Task: estimate the DFT-r2SCAN result for cubic ReAl12 [Im-3, no. 204].
Answer: bulk modulus K 105 GPa